Simulation summary

| formula | space group | theory | N(E) within ~0.4 eV of E<sub>F</sub> [states/eV per atom] |
|---|---|---|---|
| Y4AsPSe2 | P2/m | hybrid DFT (HSE06) | 0.273 |